At the DFT (PBEsol) level, ScInN2 (space group P3m1) (-3% biaxial strain in the (0001) plane) shows an energy relative to the unstrained cell of 19.32 meV/atom and a mean in-plane stress, positive in tension of -7.152 GPa.

According to SevenNet-0+D3(BJ) (machine-learned potential), InGaSeTe (space group R3m) (-2% biaxial strain in the (0001) plane) has an energy relative to the unstrained cell of 3.753 meV/atom and a mean in-plane stress, positive in tension of -1.038 GPa.

At the rigid-ion Morse (force field) level, ZrTiO4 (space group Cm) (+1% biaxial strain in the (001) plane) (remark: doubtful) shows an energy relative to the unstrained cell of 2.798 meV/atom and a mean in-plane stress, positive in tension of 3.174 GPa.

According to DFT (PBE), a two-dimensional (2D) nanosheet of Bi₂Te₃ (biaxial strain ε∥ = +0.75%) has an energy relative to the unstrained cell of 0.538 meV/atom and a mean in-plane stress, positive in tension of 0.472 N/m.